DFT (r2SCAN) gives Y₂Co₁₅Ni₂ (space group No. 166) an EFG Vzz (Y) of 3.09 ×10²¹ V/m², an EFG asymmetry (Y) of 0.00, an EFG Vzz (Ni) of -0.34 ×10²¹ V/m², an EFG asymmetry (Ni) of 0.00, a modulus of the nickel nuclear quadrupole coupling e²Qq/h of 1.35 MHz and a highest zero-field quadrupole resonance frequency of the Ni nuclei of 0.675 MHz. r2SCAN+rVV10 predicts that KSrSnCl5 (space group C2/c) has an EFG Vzz (K) of 1.38 ×10²¹ V/m², an EFG asymmetry (K) of 0.19, a modulus of the potassium nuclear quadrupole coupling e²Qq/h of 2.01 MHz, a highest zero-field quadrupole resonance frequency of the K nuclei of 1.01 MHz, an EFG Vzz (Sr) of -5.10 ×10²¹ V/m² and an EFG asymmetry (Sr) of 0.85. r2SCAN+rVV10 gives GaTeCl (space group No. 58) an EFG Vzz (Ga) of 1.57 ×10²¹ V/m², an EFG asymmetry (Ga) of 0.23, a modulus of the gallium nuclear quadrupole coupling e²Qq/h of 6.49 MHz, a highest zero-field quadrupole resonance frequency of the Ga nuclei of 3.27 MHz, an EFG Vzz (Te) of -21.4 ×10²¹ V/m² and an EFG asymmetry (Te) of 0.10. DFT (r2SCAN) gives Sc₂ZrIn₃ (space group No. 123) an EFG Vzz (Sc) of 1.11 ×10²¹ V/m², an EFG asymmetry (Sc) of 0.00, a modulus of the scandium nuclear quadrupole coupling e²Qq/h of 5.90 MHz, a highest zero-field quadrupole resonance frequency of the Sc nuclei of 1.26 MHz, an EFG Vzz (Zr) of 5.06 ×10²¹ V/m² and an EFG asymmetry (Zr) of 0.00.